Compound	Space group	Case	Functional	Result
Cu2GaBO4	I-4	-	HSE06	formation energy per atom -1.46 eV per atom
Pb3SnO6	R-3, rhombohedral	-1% [11-20] uniaxial strain	RS-DDH	calculated bandgap 1.85 eV
RuRh7	Fm-3m, cubic	-	r2SCAN	electron-phonon coupling constant λ 0.449; electronic mean free path ℓ at 300 K 6.081 nm
MgY2Sc	P4/mmm, tetragonal	-	HSE06	bulk elastic modulus 44 GPa
Cu2FeBr4	I-42m, tetragonal	-	BEEF-vdW	mean atomic volume 27.6 Å³/atom
Y6AlGaCN	F-43m, cubic	-	HSE06	longitudinal sound velocity vl (polycrystalline) 6.177 km s⁻¹; polycrystalline shear wave velocity 3.863 km s⁻¹; Debye temperature from elastic wave velocities 450.8 K
CaMgO2 (calcium magnesium dioxide)	Pmmn, orthorhombic	+2.4% (001) biaxial strain	AM05	mean atomic volume 12.2 Å³/atom
ordered In0.5Al0.5P0.25As0.75	R3m, rhombohedral	-	SevenNet-0 (machine-learned potential)	lowest zone-center optical phonon frequency (negative if imaginary) 45.36 cm⁻¹